Calculated properties

Within r2SCAN, the ZnRuHf2 (1 1 0) surface (#123) (9.1 Å thick film) is found to have a workfunction of 4.27 eV.